hydroxylated rutile SnO2(110), with 4.7 terminal OH and 4.7 bridging OH per nm², etch step *Sn + *OH + HF(g) + HF(g) → *Sn-F + HF(g) + H2O(g) (HF turning OH into H2O, with a second HF as the proton's relay), 1.29 nm² supercell
functional: rev-vdW-DF2//r²SCAN+rVV10
remark: not checked against measurements; sensitive to the slab's thickness
activation barrier (from the adsorbed state): 0.77 eV
transition-state energy (relative to the separated reactants): -0.37 eV
reverse barrier (from the adsorbed products): 0.92 eV
overall barrier (largest rise from any state to a later one, desorption included): 1.11 eV

(100) surface of HfF4, ligand transfer F* + SiBr4 → Br* + SiFBr3, which hands Br to a top Hf atom (originally bonded to 6 F), surface unit cell of 1.52 nm²
functional: rev-vdW-DF2//r²SCAN+rVV10
remark: r2SCAN+rVV10 missed its lab check on barriers
activation barrier (from the adsorbed state): 0.87 eV
transition-state energy (relative to the separated reactants): 0.49 eV
reverse barrier (from the adsorbed products): 0.90 eV